{"formula": "YRuCu intermetallic", "sg": "Imma, no. 74", "xc": "DFT-r2SCAN", "remark": "without LO-TO splitting", "top optical phonon [cm⁻¹]": 253}